Computed values

Ge diffusion along the coincidence interface of Cu(111) with Si-terminated 3C-SiC(111), matched at 13:9 surface cells, rotated by 13.9°, SiC strained by -1.4% and -1.4% | DFT-r2SCAN (remark: this method missed its lab check; an idealized interface) | energy of the substitutional Ge above the most stable state of Ge there 0.00 eV | energy of the pair of substitutional Ge and a vacancy on Cu sites above the most stable state of Ge there 0.93 eV